First-principles data

* Th2RhAu [P-6m2]: DFT (r2SCAN) mass density 11.94 g/cm³, E_compound − E_competing phases 139 meV/atom, E_coh per atom 5.89 eV atom⁻¹, density of states at the Fermi energy 0.63 per eV per atom
* LaTeBr [Pmmn]: r²SCAN+D4 lowest Γ-point optical vibrational wavenumber 27 cm⁻¹, highest Γ-point phonon frequency including LO–TO splitting 185 cm⁻¹
* TcIr3PtBe3 [I4/mmm]: time-dependent r²SCAN main EELS peak energy (TDDFT) 28.2 eV
* Cs6HgSe4 [P63mc]: r²SCAN+rVV10 mass density 4.79 g/cm³, E_compound − E_competing phases -23 meV/atom, E_coh per atom 2.69 eV atom⁻¹
* ZnIBr [P3m1]: hybrid DFT (HSE06) calculated smallest direct gap 0.90 eV
* Cs2RbBiCl6 [R-3], gap: HSE06: the Bethe-Salpeter equation (on r²SCAN's bands, from HSE06's gap) first optically allowed excitonic transition energy (using the HSE06 bandgap) 3.56 eV
* SrTaN2 [P21/m]: DFT (r2SCAN) E_compound − E_competing phases 120 meV/atom, density of states at the Fermi energy 0.27 per eV per atom
* PbGeF4 [P4/nmm]: r²SCAN+rVV10 mass density 6.84 g/cm³, E_compound − E_competing phases 69 meV/atom, E_coh per atom 4.19 eV atom⁻¹
* Ge3TeF6 [P1]: hybrid DFT (HSE06) calculated band gap Eg 2.49 eV
* BeSiP2 [P-4m2]: hybrid DFT (HSE06) calculated smallest direct gap 1.71 eV
* ThOSe (thorium oxyselenide) [P4/nmm]: hybrid DFT (HSE06) E_f -3.12 eV atom⁻¹
* LuSc3Sn3 [R3c]: DFT (r2SCAN) calculated band gap Eg 0.00 eV
* AgCuWSe4 [I222]: r²SCAN+D4 volume per atom 25.4 Å³/atom
* Hf2PdSb3 [P-4m2]: DFT (r2SCAN) net spin moment 0.00 μ_B/atom
* LiOH (lithium hydroxide) [P4/nmm]: hybrid DFT (HSE06) E_f -1.61 eV atom⁻¹; vs measured: formation enthalpy -484.9 kJ/mol, or -1.675 eV/atom (tetragonal, 298 K)
* AcAg [Pm-3m]: DFT (r2SCAN) net spin moment 0.00 μ_B/atom
* Sr2IrH6 [Fm-3m]: DFT (r2SCAN) intrinsic resistivity at 300 K 21.4 μΩ·cm
* Sr3InN [Pm-3m]: DFT (r2SCAN) net spin moment 0.00 μ_B/atom
* K2Hf(AsO4)2 [P-3]: hybrid DFT (HSE06) calculated band gap Eg 6.12 eV
* SiCN [Pbcn]: r²SCAN+rVV10 calculated band gap Eg 1.20 eV
* CrCl2 (chromous chloride) [Pnnm]: r²SCAN+rVV10 mass density 3.07 g/cm³, E_compound − E_competing phases -32 meV/atom, E_coh per atom 3.57 eV atom⁻¹; vs measured: density 2.88 g/cm³ (298 K), cohesive energy 3.58 eV per atom (heats of formation)
* Na2PtSe2 [Cmc21]: r²SCAN, of the electrons alone, at long wavelengths real part of the refractive index 2.568
* Ca2SnGe3Te6 [Pm]: rev-vdW-DF2 potential well depth ΔE of the polar state 19.4 meV/atom, ferroelectric switching barrier 19.4 meV/atom
* Li2B4O7 (dilithium tetraborate) [I41cd]: r²SCAN, of the electrons alone, at long wavelengths real part of the refractive index 1.585, optical birefringence 0.053; vs measured: refractive index 1.5968 (at 1100 nm, in the basal plane, 293 K), size of the birefringence 0.055 (at 1014 nm)